Computed values

compound  space group  functional  net magnetic moment μ [μ_B/atom]
Ti<sub>3</sub>Au<sub>2</sub>In  P4/mmm, no. 123  r²SCAN  0.47